compound, system, functional, remark, imaginary-mode wavenumber with the rest of the host held rigid [cm^-1], Sn···O separation of the attacked centre and the leaving atom [angstrom], r(Sn_attacked–N_molecule) [angstrom], d(N_molecule–H_transferred) [angstrom], distance between the leaving O and the transferred H [angstrom]
non-crystalline SnO2, "reaction Sn-O + NH3 → Sn-NH2 + H-O of one molecule with one Sn-O bond, in the activated complex formed at one typical 2.06 Å bond, where the attacked Sn has 5 O ligands and the departing O binds 3 Sn at 119° and 131° to that bond", r2SCAN+rVV10, a learned potential made the glass; other bonds change too, 451, 2.94, 2.15, 1.32, 1.12